transition state for the gas-phase ligand-exchange reaction SnCl₄ + Al(C₂H₅)₃ → Sn(C₂H₅)Cl₃ + Al(C₂H₅)₂Cl, singlet path; ωB97X-D3(BJ); Sn-Cl distance (breaking bond) 2.33 Å; Sn-Cl Mayer bond order (breaking bond) 0.83; Al-C distance (breaking bond) 2.00 Å; Al-C Mayer bond order (breaking bond) 0.89; Sn-C distance (forming bond) 3.01 Å; Sn-C Mayer bond order (forming bond) 0.19
the gas-phase insertion SnCl4 + SiF2 → Sn(SiClF2)Cl3; ωB97X-D3(BJ); Sn-Cl distance (reacting bond in the first reactant) 2.28 Å; Sn-Cl Mayer bond order (reacting bond in the first reactant) 1.04; Hirshfeld charge on the Sn in the first reactant 0.56 e
gaseous SnCl2(py)⁻, doublet, anion of: dichloro(pyridine)tin; ωB97X-D3(BJ); Sn-Cl distance (center to ligand) 2.450 Å; Sn-N distance 2.135 Å; Cl-Sn-Cl angle 94 degrees; Cl-Sn-N angle 94 degrees
the gas-phase silylation SnCl4 + SiH2Cl2 → Sn(SiHCl2)Cl3 + HCl; ωB97X-D3(BJ); Sn-Cl distance (reacting bond in the first reactant) 2.28 Å; Sn-Cl Mayer bond order (reacting bond in the first reactant) 1.04; Hirshfeld charge on the Sn in the first reactant 0.56 e; H-Si distance (reacting bond in the second reactant) 1.47 Å; H-Si Mayer bond order (reacting bond in the second reactant) 0.94
gaseous SnCl(OH)3, name: chlorotrihydroxotin; ωB97X-D3(BJ); Sn-Cl distance 2.292 Å; Sn-O distance (center to ligand) 1.932 Å; smallest Cl-Sn-O angle 107 degrees; largest Cl-Sn-O angle 114 degrees; smallest O-Sn-O angle 106 degrees; largest O-Sn-O angle 113 degrees